Simulation summary

- hydrogen-terminated silicon (110) with one Si-H bond per top-layer atom, etch step (*Si)(*SiH)SiH2 + H(g) → (*SiH)SiH3 + *Si• (H• breaking the Si-Si back bond; once the site has reacted with 1 H2), simulation cell of 1.25 nm²: r²SCAN+rVV10 ΔE_ZPE for forming the product from the separated reactants 0.19 eV
- otherwise H-covered Si(110), reaction SiHCl(g) → SiHCl* (addition to dangling bonds; the Si atom bridges the two sites) at two bonded surface atoms (bare Ge and bare Ge), 1.25 nm² cell: r²SCAN+rVV10 difference in zero-point energy between the product and the separated reactants (product minus reactants) 0.12 eV